formula	space group	case	method	remark	result
C3 Ge1 Si2	No. 186	lattice fixed to that of TiSi₂C₃	DFT (PBEsol)	-	average nearest-neighbor distance ⟨d_NN⟩ 1.920 Å; mean Ge-site bond distance (CN = 4) 1.971 Å
ordered Cd₀.₅Hg₀.₅Te	No. 160	-	PET-OMat-S (machine-learned potential)	-	volume 36.7 Å³/atom
As1 Ba1 Ca1 Lu1 O6	No. 216	-	HSE06@PBE	-	theoretical band gap E_g 4.84 eV
Cd1 Hg1 S1 Te1	No. 156	(0001) in-plane biaxial strain of +1.6%	DFT (PBEsol)	without LO-TO splitting	highest optical phonon frequency at Γ 254 cm^-1